Q: What does r2SCAN give for neutral interstitial O in KMgH9C2O10 in P-1, No. 2 (relative to the pure elements, supercell of 46 atoms) (remark: doubtful: it includes the strain energy of another functional's geometry)?
A: The defect formation enthalpy ΔHf is 2.84 eV.

Task: estimate the HSE06 result for neutral antisite Ti on the Ir sublattice in Ti3Ir2CuGaAl2 in Amm2, No. 38 (relative to the pure elements, supercell of 27 atoms) (remark: doubtful: it includes the strain energy of another functional's geometry).
Answer: defect formation enthalpy ΔHf 3.06 eV

Task: estimate the SG4 result for a neutral F interstitial in BiIn2Sb3Te9 in P1 (30-atom cell, from the pure elements) (remark: doubtful: it includes the strain energy of another functional's geometry).
Answer: defect formation enthalpy ΔHf -2.29 eV

Q: What does PBEsol give for a neutral W-on-Nb antisite in TaNbW2C3 in R3m (28-atom cell, from the pure elements)?
A: The defect formation enthalpy ΔHf is 0.88 eV.

Task: estimate the HSE06 result for neutral antisite Sb on the Bi sublattice (site 1 of 3) in Bi5Sb7 in Cm, No. 8 (supercell size: 36 atoms, chemical potential limit: Bi-rich) (remark: doubtful: it includes the strain energy of another functional's geometry).
Answer: defect formation enthalpy ΔHf 0.01 eV

Task: estimate the HSE06 result for a neutral Cu interstitial in Zn3Se2Te in P3m1, No. 156 (relative to the pure elements, supercell of 24 atoms) (remark: doubtful: it includes the strain energy of another functional's geometry).
Answer: defect formation enthalpy ΔHf 2.54 eV

Q: What does HSE06 give for a neutral vacancy on the S sublattice (site 4 of 4) in KLaGeS4 in P21, No. 4 (relative to the pure elements, supercell of 28 atoms) (remark: doubtful: it includes the strain energy of another functional's geometry)?
A: The defect formation enthalpy ΔHf is 1.96 eV.

Task: estimate the LDA result for a neutral Li interstitial in β-CaB2H8 in P42/m, No. 84 (relative to the pure elements, supercell of 44 atoms) (remark: doubtful: it includes the strain energy of another functional's geometry).
Answer: defect formation enthalpy ΔHf 0.48 eV